The (11-20) surface of CdInAlO4 (R3m) (6.6 Å film) was studied in GGA-PBE, where its electron affinity equals 4.59 eV.
A thin film exposing the (001) face of potassium fluoride (KF) (ca. 14 Å thick) was studied in GGA-PBE, where its electron affinity equals 0.81 eV.
Within GGA-PBEsol, the (11-20) surface of ordered Sc0.5Ga0.25Al0.25N (No. 156) (d_slab = 8.3 Å) is found to have an electron affinity of 2.32 eV.
Within PBE+D3(BJ), a freestanding sheet of zirconium disulfide (ZrS2) (No. 164) (5-layer-thick film) is found to have an electron affinity of 5.42 eV.
The (10-10) surface of potassium aluminum molybdate (KAlMo2O8) (No. 164) (d_slab = 4.9 Å) was studied in HSE06@PBE, where its electron affinity equals 5.50 eV.
Within r2SCAN+rVV10, a freestanding sheet of BiSbTe3 (No. 160) (1 monolayer) (remark: doubtful) is found to have an electron affinity of 4.24 eV.
A freestanding sheet of BiSbSeTe2 (No. 12) (2-layer-thick film) was studied in rSCAN, where its electron affinity equals 4.46 eV.
The (010) surface of ordered Sc0.5In0.5N (No. 59) (d_slab = 9.0 Å) was studied in GGA-PBE, where its electron affinity equals 2.50 eV.
Experiment gives WO3 (P21/c) an electron affinity of 6.4 eV. The (100) surface of alpha-tungsten trioxide (No. 130) (d_slab = 7.9 Å) was studied in GGA-PBEsol, where its electron affinity equals 6.92 eV.
The (11-20) surface of Ga2NAs (No. 156) (d_slab = 7.1 Å) was studied in r²SCAN, where its electron affinity equals 4.29 eV.
Within GGA-PBE, the (11-20) surface of BaNa2S2 (No. 164) (d_slab = 9.1 Å) is found to have an electron affinity of 1.94 eV.
In experiments on MoS2 (P63/mmc), the electron affinity is 4 eV. A freestanding sheet of 3R-molybdenum disulfide (4-layer-thick film) was studied in PBE+D3(BJ) (remark: doubtful), where its electron affinity equals 4.17 eV.